Calculated properties

* BaCa2O3 [P-3m1]: HSE06 hybrid DFT theoretical E_gap 3.86 eV
* ZnIn4Al2SiP8 [P2]: DD-RSH-CAM with spin-orbit coupling theoretical DD-RSH-CAM minimum direct gap minus fundamental gap 0.00 eV
* Li3AlAs2 [Cmce], interstitial H: r2SCAN meta-GGA binding energy of a single interstitial H atom -1.69 eV, excess volume of the cell with one added H atom over the pristine cell 4.5 Å³, H-induced change in net cell magnetic moment (one atom added) 0.99 μB
* NiPtSiP2Se [Pca21]: r²SCAN+rVV10 net magnetic moment μ 0.00 Bohr magnetons per atom
* YHf2N2 [R-3m], (01-18) surface plane: r2SCAN meta-GGA electron work function 2.65 eV
* LaSiCN [Cmce]: HSE06 hybrid DFT net magnetic moment μ 0.00 Bohr magnetons per atom
* BaSrSc6Ta2Os6Sb2 [P4mm]: r2SCAN meta-GGA ρ 9.59 g cm⁻³, E_hull (compound itself excluded from the hull) 11 meV/atom, E_coh per atom 6.15 eV atom⁻¹, DOS at E_F 0.39 per eV per atom
* Li2VF6 [R-3]: HSE06 hybrid DFT theoretical direct band gap 3.31 eV
* Sr2LaAlO5 [Pbcm]: PBEsol, at the ground state's structure estimated depth of the Ce³⁺ 5d level below the conduction band edge 0.58 eV
* Ni3(O2)4 [R-3]: r2SCAN meta-GGA maximum local magnetic moment 1.39 μB, J_s 0.13 T, spin polarization ratio at the Fermi energy (absolute value) 38 %, min(E_non-FM) − E_FM -20 meV per magnetic atom
* LiBa2Mg2Al5N8 [P-1], (100) surface plane, atoms: as cut: r2SCAN meta-GGA ionization energy (IE) calculated with a semilocal XC functional 2.11 eV, EA (semi-local DFT) -0.81 eV
* Hf3TiGe7TcF32 [P1], (010) surface plane: r²SCAN+rVV10 surface energy 0.29 J/m2
* Ti3C [P-3m1], (10-13) surface: GGA-PBEsol electron work function 4.04 eV
* SrAgCuGeS4 [I-4]: HSE06+D3 net magnetic moment μ 0.00 Bohr magnetons per atom
* Zn16GaZr18N36 [P3m1], H_i: r2SCAN meta-GGA binding energy of a single interstitial H atom 2.07 eV, excess volume of the cell with one added H atom over the pristine cell 0.2 Å³, H-induced change in net cell magnetic moment (one atom added) 0.00 μB
* LiPrO2 [P21/c]: r²SCAN+rVV10 electron effective mass for density of states calculations 1.83 m0, m*_DOS,h 2.48 m0, minimum energy separation to the next conduction band for states near the CBM 0.35 eV, smallest principal value of the conduction-band effective mass tensor 0.70 m0, maximum directional electron effective mass 5.94 m0, energy of the lowest opposite-spin conduction state above the conduction band minimum 0.00 eV